Relaxed structures from a DFT study of a neutral C atom on As's site in clean GaAs(001)-c(4×4)β, strained by −3.0% in its plane

They can include metastable forms and reference structures, such as a clean host or a free molecule. Learned potentials proposed many of the starting structures, and made any amorphous part.

A slab (As61CGa48H12), relaxed in r2SCAN+rVV10 with the first 28 atoms held:
122
Lattice="10.9565 0 0 0 10.9565 0 0 0 32.5" pbc="T T F"
H 3.302 0.563 6
H 8.78 0.563 6
H 4.915 2.176 6
H 10.394 2.176 6
H 0.563 3.302 6
H 6.041 3.302 6
H 3.302 6.041 6
H 8.78 6.041 6
H 4.915 7.654 6
H 10.394 7.654 6
H 0.563 8.78 6
H 6.041 8.78 6
As 4.109 1.37 7.02
As 9.587 1.37 7.02
As 1.37 4.109 7.02
As 6.848 4.109 7.02
As 4.109 6.848 7.02
As 9.587 6.848 7.02
As 1.37 9.587 7.02
As 6.848 9.587 7.02
Ga 0 0 8.461
Ga 5.478 0 8.461
Ga 2.739 2.739 8.461
Ga 8.217 2.739 8.461
Ga 0 5.478 8.461
Ga 5.478 5.478 8.461
Ga 2.739 8.217 8.461
Ga 8.217 8.217 8.461
As 1.381 1.333 9.904
As 6.857 1.335 9.933
As 4.068 4.12 9.907
As 9.555 4.116 9.901
As 1.379 6.811 9.932
As 6.861 6.811 9.894
As 4.067 9.604 9.901
As 9.55 9.603 9.906
Ga 10.92 2.706 11.332
Ga 5.443 8.183 11.302
Ga 5.401 2.691 11.355
Ga 2.657 5.373 11.416
Ga 8.148 5.409 11.369
Ga 10.933 8.222 11.352
Ga 2.672 10.886 11.395
Ga 8.187 10.904 11.418
As 3.991 1.349 12.83
As 9.622 1.311 12.828
As 6.786 4.045 12.798
As 4.07 6.81 12.754
As 9.544 6.807 12.755
As 6.781 9.524 12.796
As 1.323 3.976 12.865
As 1.286 9.597 12.867
Ga 8.202 2.695 14.212
Ga 5.4 5.417 14.22
Ga 10.888 5.416 14.209
Ga 2.711 8.186 14.208
Ga 8.199 8.185 14.22
Ga 5.398 10.908 14.211
Ga 0.17 0.184 14.456
Ga 2.471 2.462 14.456
As 6.802 1.319 15.627
As 4.001 4.01 15.611
As 1.324 6.798 15.625
As 9.59 9.599 15.611
C 1.322 1.321 15.653
As 9.591 4.01 15.689
As 6.802 6.798 15.656
As 4.001 9.598 15.688
Ga 2.46 0.177 16.865
Ga 0.18 2.468 16.86
Ga 5.411 2.69 17.056
Ga 2.682 5.408 17.065
Ga 8.185 5.411 17.106
Ga 5.413 8.192 17.098
Ga 10.916 8.194 17.056
Ga 8.186 10.912 17.065
As 3.988 1.333 18.446
As 9.611 1.315 18.448
As 1.329 3.987 18.453
As 6.778 4.029 18.515
As 4.03 6.783 18.509
As 9.572 6.822 18.508
As 1.311 9.612 18.452
As 6.816 9.57 18.515
Ga 8.208 2.657 19.898
Ga 5.348 5.352 19.944
Ga 10.939 5.392 19.897
Ga 2.657 8.209 19.897
Ga 8.249 8.248 19.944
Ga 5.388 10.944 19.898
Ga 2.699 2.698 19.981
Ga 10.898 10.902 19.981
As 6.799 6.8 21.189
As 9.618 3.981 21.328
As 3.979 9.62 21.328
As 1.321 1.321 21.407
As 6.799 1.322 21.381
As 1.321 6.8 21.38
As 4.03 4.033 21.533
As 9.566 9.569 21.533
Ga 8.176 5.42 22.544
Ga 5.421 8.179 22.543
Ga 8.257 0.148 22.938
Ga 5.34 2.496 22.938
Ga 10.932 2.667 22.914
Ga 2.494 5.342 22.938
Ga 0.146 8.258 22.938
Ga 2.665 10.931 22.915
As 6.864 4.156 24.111
As 9.441 6.734 24.108
As 4.156 6.866 24.108
As 6.732 9.445 24.109
As 3.936 1.302 24.521
As 9.661 1.341 24.521
As 1.303 3.938 24.521
As 1.339 9.66 24.521
As 10.375 5.057 25.649
As 5.887 5.89 25.581
As 7.707 7.709 25.578
As 8.542 3.225 25.651
As 3.224 8.543 25.65
As 5.056 10.376 25.652
